Computed values

| Formula | System | Functional | Remark | Co 2p3/2 XPS peak position on a Fermi-referenced binding-energy scale calibrated with one measured line [eV] |
|---|---|---|---|---|
| clean CoSi2(111) surface with Si–Co–Si trilayer termination | surface Co atom (bonded to 6 Si, and to N of the adsorbate; 0.5 Å below the adsorbate-free surface's top heavy atom; one of 2 alike) beside reacted NF3 (split into N (on Co and Si) and 3 × F (on Si)), adsorbed at a surface density of 0.91 × 10¹⁴ per cm² | PBEsol ΔSCF on r2SCAN+rVV10 geometries | its lab check passed, but had no case like this; its calibration, in a metal, may not carry over; other products may be lower | 778.24 |
| clean (0001) surface of cobalt | surface Co atom (bonded to 9 Co, and to Cl and Mo of the adsorbate; 0.1 Å above the adsorbate-free surface's top heavy atom; one of 4 alike) beside intact adsorbed MoCl5, adsorbed at a surface density of 1.19 × 10¹⁴ per cm² | r2SCAN ΔSCF on r2SCAN+rVV10 geometries | its lab check passed, but had no case like this; its calibration, in a metal, may not carry over; at best metastable, as a reacted form is lower; about the mean of a spin-split line | 778.22 |